HSE06 on r²SCAN geometries run on amorphous ternary oxide containing gallium and zinc in a mole ratio of 5 to 1, Ga atom (bonded to 4 O; 3.21 Å from the defect) at interstitial H (charge -1; as a hydroxyl; nearest metals Ga at 2.3 Å, Ga at 2.4 Å, Ga at 2.6 Å, Ga at 2.7 Å and Zn at 3.1 Å) (remark: such values missed their lab check; a learned potential made the glass; metals trap two of the electrons) finished: ⁷¹Ga C_Q = 24.8 MHz
r²SCAN run on amorphous In-Ga oxide (In:Ga = 1:5), Ga atom (bonded to 4 O; to 5 O without the defect; 3.95 Å from the defect) at an O vacancy holding one H (charge +1; as H on metal; the missing O was bonded to 1 In and 2 Ga; nearest metals Ga at 1.7 Å, Ga at 1.8 Å, In at 2.6 Å, Ga at 3.3 Å and In at 3.7 Å) (remark: such values missed their lab check; a learned potential made the glass) finished: ⁷¹Ga C_Q = -18.4 MHz, electric-field-gradient (EFG) asymmetry η = 0.68
HSE06 on r²SCAN geometries run on amorphous 1:3:2 indium-gallium-zinc oxide, Ga atom (neighbours O at 1.91, 1.91, 1.99, 2.06 and 2.12 Å; H at 1.88 Å; nearest metal Zn at 2.86 Å; 1.88 Å from the defect) at interstitial H (charge -1; as H on metal; nearest metals In at 1.9 Å, Ga at 1.9 Å, Zn at 2.0 Å, Ga at 3.1 Å and Ga at 3.3 Å) (remark: such values missed their lab check; a learned potential made the glass; usually not the lowest form at this charge; the sign means little, as η is near 1) finished: ⁷¹Ga C_Q = -16.2 MHz, electric-field-gradient (EFG) asymmetry η = 1
LAK on r²SCAN geometries run on amorphous In-Ga-Zn oxide (In:Ga:Zn = 2:3:1), Ga atom (bonded to 5 O at 1.83 to 2.06 Å), defect-free, quenched sample 6 (remark: such values missed their lab check; a learned potential made the glass) finished: ⁷¹Ga C_Q = -7.1 MHz
r²SCAN run on amorphous In-Ga-Zn oxide (In:Ga:Zn = 1:3:6), Ga atom (bonded to 4 O; 2.92 Å from the defect) at an O vacancy holding one H (charge -1; as H on metal; the missing O was bonded to 1 Ga and 2 Zn; nearest metals Ga at 1.8 Å, Zn at 1.9 Å, Zn at 2.5 Å, Ga at 2.9 Å and Zn at 3.4 Å) (remark: such values missed their lab check; a learned potential made the glass; it may ionize in a larger cell; metals trap two of the electrons, and in HSE06 such forms are almost never as stable as charge +1) finished: ⁷¹Ga C_Q = 10.5 MHz, electric-field-gradient (EFG) asymmetry η = 0.54
r²SCAN with semicore states run on amorphous ternary oxide containing indium and gallium in a mole ratio of 3 to 1, Ga atom (bonded to 5 O at 1.85 to 2.28 Å), no defects, quench #6 (remark: such values missed their lab check; a learned potential made the glass; the sign means little, as η is near 1) finished: ⁷¹Ga C_Q = 19.7 MHz
LAK on r²SCAN geometries run on amorphous Ga-Zn oxide (Ga:Zn = 1:1), Ga atom (neighbours O at 1.81, 1.82 and 1.93 Å; H at 1.65 Å; nearest metal Zn at 3.00 Å; 1.65 Å from the defect) at an O vacancy holding two H (charge +2; as one H on metal and a hydroxyl; the missing O was bonded to 1 Ga and 2 Zn; nearest metals Ga at 1.7 Å, Zn at 2.1 Å, Zn at 2.1 Å, Zn at 2.9 Å and Zn at 3.8 Å) (remark: such values missed their lab check; a learned potential made the glass) finished: ⁷¹Ga C_Q = 14.7 MHz, electric-field-gradient (EFG) asymmetry η = 0.75
HSE06 on r²SCAN geometries run on a-InGaZnO4 (low density, 5.24 g/cc), Ga atom (bonded to 4 O; 3.41 Å from the defect) at an O vacancy with one H 2.6 Å away (charge -1; as H on metal; the missing O was bonded to 2 In and 2 Zn; the metals nearest to the vacant site are In at 1.6 Å, In at 2.0 Å, Zn at 2.2 Å, Zn at 2.3 Å and Ga at 3.4 Å) (remark: such values missed their lab check; a learned potential made the glass; metals trap two of the electrons, and in HSE06 such forms are almost never as stable as charge +1) finished: ⁷¹Ga C_Q = 24.2 MHz
LAK on r²SCAN geometries run on amorphous 10:1:1 indium-gallium-zinc oxide, Ga atom (bonded to 4 O; to 5 O without the defect; 2.19 Å from the defect) at an O vacancy with one H 3.3 Å away (charge -1; as H on metal; the missing O was bonded to 2 Ga and 1 Zn; the metals nearest to the vacant site are Ga at 1.6 Å, In at 2.0 Å, Ga at 2.2 Å, Zn at 3.3 Å and In at 3.7 Å) (remark: such values missed their lab check; a learned potential made the glass; it may ionize in a larger cell; metals trap two of the electrons, and in HSE06 such forms are almost never as stable as charge +1; includes a lasting rearrangement of the glass) finished: ⁷¹Ga C_Q = -26.9 MHz
HSE06 on r²SCAN geometries run on amorphous In-Ga oxide (In:Ga = 1:1), Ga atom (bonded to 4 O; 2.93 Å from the defect) at an O vacancy (charge +2; the missing O was bonded to 1 In and 2 Ga; nearest metals Ga at 1.8 Å, In at 1.9 Å, Ga at 2.9 Å, Ga at 3.2 Å and In at 3.7 Å) (remark: such values missed their lab check; a learned potential made the glass) finished: ⁷¹Ga C_Q = -14.0 MHz
r²SCAN with semicore states run on amorphous In-Ga oxide (In:Ga = 1:2), Ga atom (bonded to 5 O at 1.86 to 2.06 Å) (the higher in coupling of 2 such), defect-free, quenched sample 8 (remark: such values missed their lab check; a learned potential made the glass) finished: ⁷¹Ga C_Q = -10.5 MHz
LAK on r²SCAN geometries run on amorphous ternary oxide containing gallium and zinc in a mole ratio of 1 to 2, Ga atom (with a share of the trapped electrons; neighbours O at 1.90, 1.93 and 1.98 Å; nearest metal Zn at 2.46 Å; 1.5 Å from the defect) at an O vacancy (charge 0; the missing O was bonded to 1 Ga and 2 Zn; nearest metals Ga at 1.5 Å, Zn at 1.5 Å, Zn at 1.9 Å, Ga at 3.0 Å and Zn at 3.3 Å) (remark: such values missed their lab check; a learned potential made the glass) finished: ⁷¹Ga C_Q = -26.1 MHz, electric-field-gradient (EFG) asymmetry η = 0.68